- bare Ir(111), surface Ir atom (bonded to 9 Ir, and to Ti and I of the adsorbate; 0.1 Å above the adsorbate-free surface's top heavy atom; one of 3 alike) beside intact adsorbed TiI4, coverage 0.98 per nm²: r²SCAN on r²SCAN+rVV10 geometries (remark: partly dissociated, with a bond stretched by over 18%; at best metastable, as a reacted form is lower) ground-state q_Bader(Ir) -0.24 e, Bader charge on core-ionised Ir, counting the hole's positive charge -0.36 e, max–min spread in initial-state Ir 4f7/2 chemical shifts among like atoms 0.10 eV